Simulation summary

Within r²SCAN with spin–orbit coupling, holes in BiInSe₂ (space group C2/m, #12) (remark: The undoped crystal's own electrons and holes change the coefficient by 10 μV/K or more up to 10²⁰ per cm³ at 300 K, up to 10²⁰ at 600 K and up to 10²⁰ at 900 K, and the second set's often at heavier doping and lower temperature too. Those values hang on the overlap, and on giving electrons and holes the same relaxation time. r2SCAN can close a real gap. HSE06 gives these bands no gap) is found to have a Seebeck coefficient S at T = 600 K and doping concentration 1e+18 cm⁻³ of 28 uV/K, a Seebeck coefficient S at T = 600 K and doping concentration 1e+19 cm⁻³ of 29 uV/K, a Seebeck coefficient S at T = 600 K and doping concentration 1e+20 cm⁻³ of 38 uV/K and a Seebeck coefficient S at T = 600 K and doping concentration 1e+21 cm⁻³ of 12 uV/K.